We ran DFT (PBEsol) on a 3-atom Bi cluster on bare β-Mo₂N(001) (lowest-energy 2D structure, lying flat) and found that its shortest Bi-Bi distance within the cluster is 3.41 Å, its shortest distance to a surface N atom is 2.58 Å, its net Bader charge on the cluster is -0.28 e, its net Hirshfeld spin moment on the cluster is 0.0 μB and its adhesion energy against the free cluster frozen in this shape (positive if bound) is 8.95 eV.

When a supported 4-atom Bi cluster on hydroxylated m-HfO₂(1̄11) bearing 2.3 terminal and 2.3 bridging OH groups per square nanometre (lowest-energy 2D structure, lying flat) is calculated with r2SCAN+rVV10 (remark: the flat form isn't level), the shortest Bi-Bi distance within the cluster is 2.91 Å, the shortest distance to a surface O atom is 2.42 Å, the net Bader charge on the cluster is 0.22 e, the net Hirshfeld spin moment on the cluster is 0.0 μB and the adhesion energy against the free cluster frozen in this shape (positive if bound) is 1.83 eV.